Formula	Space group	Functional	Result
chalcopyrite BeSnP₂	-	r²SCAN+D3(BJ)	elastic constant C33 135.5 GPa; elastic constant C44 68.96 GPa; Poisson's ratio (Hill average) 0.220; longitudinal speed of sound in a polycrystal 6.234 km/s; transverse speed of sound in a polycrystal 3.735 km/s; elastic Debye temperature 456.6 K
rhombohedral LaAgF₄	R3̄m	DFT-PBEsol	elastic constant C33 65.73 GPa; elastic constant C44 10.53 GPa; Poisson's ratio (Hill average) 0.363; longitudinal speed of sound in a polycrystal 3.930 km/s; transverse speed of sound in a polycrystal 1.823 km/s; elastic Debye temperature 242.4 K
trigonal ZrNbCN	P3m1	DFT-PBEsol	elastic constant C33 575.7 GPa; elastic constant C44 127.9 GPa; Poisson's ratio (Hill average) 0.261; longitudinal speed of sound in a polycrystal 8.089 km/s; transverse speed of sound in a polycrystal 4.601 km/s; elastic Debye temperature 676.8 K
HfTiN2	P-6m2	DFT (LDA)	elastic constant C33 638.0 GPa; elastic constant C44 119.1 GPa